## amorphous GaZnO_x (Ga/Zn = 5/1), O atom (bonded to 3 Ga at 1.82 to 1.94 Å), defect-free, quenched sample 2
r²SCAN results
remark: such values missed their lab check; a learned potential made the glass
¹⁷O quadrupole coupling constant (C_Q): 4.68 MHz
ηQ: 0.78

## the reaction Rh(hfac)(CO)2* + H* → Rh(CO)2* + Hhfac* on Rh(111), Hhfac: hexafluoroacetylacetone (enol), hfac: hexafluoroacetylacetonate
rev-vdW-DF2 results
remark: the saddle is only one stage's, and another may be higher; DFT didn't follow the whole path
rhodium-oxygen distance in the activated complex (bond being broken): 2.94 angstrom
transition-state O–H distance for the bond being formed: 0.98 angstrom
imaginary frequency of the transition state (magnitude, rigid slab): 49 1/cm
Q_ads^TS (Bader, net): -0.78 e
ZPE(TS) − ZPE(reactant state): 0.11 eV

## atomic N adsorbed on Si(110), with one H on each top Si atom, coverage 0.80 per nm², reacted: NH (with H from the surface, on Si)
RPBE-D3//r2SCAN+rVV10 results
remark: not checked against measurements; other products may be lower
adsorption energy with surface reaction, referenced to the gas-phase molecule (exothermic negative): -4.39 eV

## coincidence interface of Rh(111) with Ta-terminated WC-type TaN(0001), matched at 16:13 surface cells, rotated by 13.9°, TaN strained by 1.5% and 1.5%
GGA-PBEsol results
remark: the same calculation in r2SCAN missed its lab check; an idealized interface; its electronic or magnetic state is unsure
Wad: 5.98 J/m^2